Crystal	System	Method	Remark	Minimum bond distance r_min(Si–Ni) [angstrom]	Maximum Si–Ni bond length [angstrom]	Bonded Si–Si distance [angstrom]	Distance from Si to the bonded Si atom of the adsorbate [angstrom]
clean NiSi(010) surface (indexed in Pnma with b as the shortest axis)	surface Si atom (bonded to 4 Ni and Si, and to Si of the adsorbate; 0.1 Å above the adsorbate-free surface's top heavy atom) beside reacted SiMe2Cl2 (split into C2H6ClSi (on Ni and Si) and Cl (on Si)), coverage 0.89 per nm²	r²SCAN+rVV10	the thin slab distorts; the surface is metastable, as it has a lower form; other products may be lower	2.34	2.45	2.46	2.34